First-principles data

Crystal; Space group; System; Functional; avg. 1NN radial relaxation around the defect (+ outward, − inward) [Å]; Largest displacement of a host atom [Å]
HfZr3C4; Pm-3m; neutral Zr vacancy, 32-atom cell; r²SCAN; 0.106; 0.113